Simulation summary

We ran revTPSS on cubic As1 Co1 S1 in No. 198 (remark: doubtful: it includes the strain energy of another functional's geometry) and found that its energy relative to the Pca21 phase is 4.51 meV atom⁻¹.